Q: What does GGA-PBEsol give for InNi₂Zn (P6₃/mmc)?
A: The resistivity ρ at 300 K is 7.9 μΩ cm.

Q: What does GGA-PBEsol give for Ti₄AsInN₂ (P-6m2) (keeping the Ti₄AuInN₂ lattice)?
A: The resistivity ρ at 300 K is 60.2 μΩ cm.

Q: What does r²SCAN give for Sn₂Ru (I4/mcm)?
A: The resistivity ρ at 300 K is 21.7 μΩ cm.

Q: What does GGA-PBEsol give for Al₂CuCo (Pmc2₁)?
A: The resistivity ρ at 300 K is 16.4 μΩ cm.

Q: What does r²SCAN give for L21 Zn₂AgAu?
A: The resistivity ρ at 300 K is 6.6 μΩ cm.

Task: estimate the r²SCAN result for MoZrN (P31m).
Answer: resistivity ρ at 300 K 42.7 μΩ cm

Task: estimate the GGA-PBEsol result for Ni2B (C2/m).
Answer: resistivity ρ at 300 K 8.5 μΩ cm
As measured, Ni2B (I4/mcm) has a resistivity of 14 μΩ cm (298 K).

Q: What does GGA-PBEsol give for platinum (Fm-3m) ((110) biaxial strain, ε = -0.5%)?
A: The resistivity ρ at 300 K is 7.6 μΩ cm.
Experiment gives unstrained Pt (Fm-3m) a resistivity of 10.6 μΩ cm (bulk).

Task: estimate the GGA-PBEsol result for SnCuLu (P6₃mc).
Answer: resistivity ρ at 300 K 16.6 μΩ cm

Q: What does GGA-PBEsol give for AgPd₄Sr (F-43m)?
A: The resistivity ρ at 300 K is 20.3 μΩ cm.

Task: estimate the GGA-PBEsol result for Mo₅Ta₃ (P-4m2).
Answer: resistivity ρ at 300 K 5.5 μΩ cm

Task: estimate the GGA-PBEsol result for GaV₄AgC₂ (P-6m2).
Answer: resistivity ρ at 300 K 22.0 μΩ cm

Task: estimate the GGA-PBEsol result for Cu₄Zn₂Ca (I4/mmm).
Answer: resistivity ρ at 300 K 10.7 μΩ cm

Task: estimate the GGA-PBEsol result for strontium disilicide (R-3m).
Answer: resistivity ρ at 300 K 26.4 μΩ cm

Q: What does GGA-PBEsol give for Hf₂CN (Pnnm)?
A: The resistivity ρ at 300 K is 33.0 μΩ cm.

Q: What does GGA-PBEsol give for Ti₂Ge (P-62m)?
A: The resistivity ρ at 300 K is 33.5 μΩ cm.

Task: estimate the GGA-PBEsol result for TaZr2C3 (P4/nmm).
Answer: resistivity ρ at 300 K 35.7 μΩ cm

Task: estimate the GGA-PBEsol result for Ir2PdAl3 (P4/mmm) (on the lattice of Ir2PdGa3).
Answer: resistivity ρ at 300 K 6.7 μΩ cm

Q: What does GGA-PBEsol give for Co₂LaBGe (I4mm)?
A: The resistivity ρ at 300 K is 27.9 μΩ cm.

Q: What does r²SCAN give for Zr3MoAu2 (P4/mmm)?
A: The resistivity ρ at 300 K is 57.9 μΩ cm.

Task: estimate the GGA-PBEsol result for MoWTaP₃ (R3).
Answer: resistivity ρ at 300 K 14.7 μΩ cm

Task: estimate the r²SCAN result for W2CSi (Imm2).
Answer: resistivity ρ at 300 K 30.1 μΩ cm

Q: What does GGA-PBEsol give for InPd₅P (P4/mmm) (keeping the Ni₅InP lattice)?
A: The resistivity ρ at 300 K is 6.2 μΩ cm.

Task: estimate the GGA-PBEsol result for Nb2Ru2CN (Pm) (on the lattice of Mo2Ru2CN).
Answer: resistivity ρ at 300 K 50.8 μΩ cm

Task: estimate the GGA-PBEsol result for Pd₂Ca₂Si (Immm).
Answer: resistivity ρ at 300 K 19.6 μΩ cm

Task: estimate the GGA-PBEsol result for HfTi₃CN₃ (P4mm).
Answer: resistivity ρ at 300 K 26.6 μΩ cm

Task: estimate the GGA-PBEsol result for Y2ScCu (P4mm).
Answer: resistivity ρ at 300 K 75.1 μΩ cm

Task: estimate the GGA-PBEsol result for TiNb2CN2 (Cm).
Answer: resistivity ρ at 300 K 38.3 μΩ cm

Q: What does r²SCAN give for TiNbAl6 (P4/mmm)?
A: The resistivity ρ at 300 K is 18.0 μΩ cm.

Q: What does GGA-PBEsol give for SnPtRuSc (I-4m2)?
A: The resistivity ρ at 300 K is 10.9 μΩ cm.

Q: What does GGA-PBEsol give for Rh₂Ir (P-3m1)?
A: The resistivity ρ at 300 K is 4.8 μΩ cm.

Task: estimate the r²SCAN result for Hf₄AsC₂S (P-6m2).
Answer: resistivity ρ at 300 K 25.5 μΩ cm